* zirconium nitride (ZrN) [Fm3̄m, #225], Mo randomly substituted for Zr, 2.9 per 100 lattice sites, or 6% of the Zr sites: PBEsol density 7.49 g/cm^3, volume dilatation referred to a perfect lattice of as many sites (uncertain by no less than 0.5 percentage points) -0.9 %